Crystal  Space group  Case  Functional  Remark  Calculated VBM–CBM gap [eV]  experiment
Pb<sub>2</sub>CdS<sub>3</sub>  Immm  -  DFT (LDA)  -  0.42  -
bcc Fe(110) slab  Im-3m  t<sub>film</sub> = 11.8 Å  DFT-HSE06  -  0.00  bulk Fe (Im-3m): band gap = 0 eV (a metal, no gap)
Pd3AuSn2Sb6  R-3  (0001) surface, 7.5 Å film  DFT-PBEsol  -  0.00  -
HPbOI  Pnma  -  sX-LDA  -  3.32  -
NaMg<sub>2</sub>AlS<sub>4</sub>(100) slab  I-42m  t<sub>film</sub> = 12.0 Å  DFT-HSE06  -  3.14  -
LaRh<sub>4</sub>Sn<sub>6</sub>(001) slab  I-42m  t<sub>film</sub> = 14.4 Å  DFT-HSE06  -  0.00  -
Ir<sub>2</sub>RhAl<sub>8</sub>(001) slab  Immm  t<sub>film</sub> = 17.1 Å  DFT-HSE06  -  0.00  -
CoAlGe  P4/nmm  (100) surface, 9.7 Å film  PBEsol+DMFT  -  0.00  -
Fe5Pt2PdNi2  Pmmm  (110) surface, 6.4 Å film  DFT-PBEsol  -  0.00  -
Na<sub>2</sub>Li<sub>2</sub>ZrSO<sub>3</sub>  Cm  -  TASK  -  2.95  -
Zn<sub>4</sub>STe<sub>3</sub>  Cm  -  DFT-HSE06  -  1.45  -
AgTlO2  R-3m  (11-20) surface, 8.6 Å film  BLYP  doubtful: the gap is so narrow that the bands may be crossed or inverted  0.09  -
Mg<sub>2</sub>La<sub>3</sub>Au<sub>3</sub>Sn(010) slab  Amm2  t<sub>film</sub> = 6.5 Å  DFT-PBEsol  -  0.00  -
Hf6AuAs2  P-62m  (10-10) surface, 6.4 Å film  DFT-HSE06  -  0.00  -
IrPtNi<sub>2</sub>Al<sub>4</sub>  I4mm  -  DFT-HSE06  -  0.00  -
Fe<sub>2</sub>Co<sub>3</sub>(0001) slab  R-3m  t<sub>film</sub> = 12.1 Å  DFT-HSE06  -  0.00  -
La<sub>3</sub>N<sub>2</sub>S(11-20) slab  P-3m1  t<sub>film</sub> = 9.5 Å  DFT-HSE06  -  0.00  -
BaIrRhB<sub>2</sub>  I-4m2  -  r2SCAN+SOC  -  0.00  -
CoI<sub>3</sub>  R-3  free-standing 2D crystal, thickness 1 layer  HSE12s+SOC  -  1.59  -
Sr<sub>2</sub>SiO<sub>4</sub>(010) slab  Fddd  t<sub>film</sub> = 12.7 Å  DFT (LDA)  -  2.36  -
Zr<sub>2</sub>TaNbNi<sub>4</sub>Ge<sub>8</sub>  I4mm  -  optB88-vdW  -  0.00  -
SiGeO<sub>4</sub>(010) slab  Cmmm  t<sub>film</sub> = 6.1 Å  HSE06@PBE  -  4.37  -
SnGeSSe<sub>3</sub>  P2<sub>1</sub>/m  free-standing 2D crystal, thickness of 2 layers  HSE06+D3  -  0.96  -
Zr<sub>2</sub>AuAg(110) slab  P4/mmm  t<sub>film</sub> = 8.6 Å  DFT-PBEsol  -  0.00  -
Y<sub>4</sub>Sb<sub>2</sub>PBi  P4/mmm  -  DFT-PBEsol  -  0.00  -
ScNbCo<sub>2</sub>(110) slab  P4/mmm  t<sub>film</sub> = 6.4 Å  DFT (LDA)  -  0.00  -
Ta<sub>2</sub>IrAl<sub>3</sub>  P6<sub>3</sub>/mmc  -  HSEsol+SOC  -  0.00  -
Bi<sub>2</sub>Ti<sub>2</sub>O<sub>7</sub>(110) slab  C2/m  t<sub>film</sub> = 5.6 Å  DFT-PBEsol  -  2.33  bulk Bi2Ti2O7 (Fd-3m): band gap = 3.0 eV
WIr<sub>2</sub>Al<sub>8</sub>(001) slab  Immm  t<sub>film</sub> = 5.5 Å  DFT-HSE06  -  0.00  -
MgPtAs(110) slab  F-43m  t<sub>film</sub> = 6.4 Å  DFT-r2SCAN  -  0.00  -
Hf<sub>2</sub>InC  R3m  -  DFT-HSE06  -  0.00  Hf2InC (211 MAX phase, P63/mmc): band gap = 0 eV (a metal, no gap)
Ca<sub>2</sub>Nb<sub>2</sub>O<sub>7</sub>(110) slab  C2/m  t<sub>film</sub> = 5.5 Å  DFT-HSE06  -  5.55  bulk Ca2Nb2O7 (phase not stated): band gap = 4.3 eV (powder)